- Re₄S₃Se₂Te₃ (Cm, monoclinic): SevenNet-l3i5 (machine-learned potential) (remark: doubtful: it includes the strain energy of another functional's geometry) E_form -0.15 eV atom⁻¹
- Na₄AuCuP₂ (C2/m, monoclinic), neutral antisite Au on the P sublattice, 32-atom supercell, elemental reference states: DFT (PBE) energy of formation 1.72 eV
- LaSn₂Pb (P4/mmm, tetragonal): DFT (PBE) mass density 8.361 g/cm^3, avg. NN distance rNN 3.443 Å, unit-cell parameter a 4.889 Å, c-axis lattice parameter 4.849 Å, average distance between Pb and its 12 nearest neighbours 3.448 Å, average distance between Sn and its 12 nearest neighbours 3.448 Å
- chromium(111) surface (Im3̄m, cubic), 8.9-Å-thick slab: ADP (force field) γ_surf 2.46 J m-2 [lab value: Cr (bcc, Im-3m): mean surface energy = 2.2 J/m²]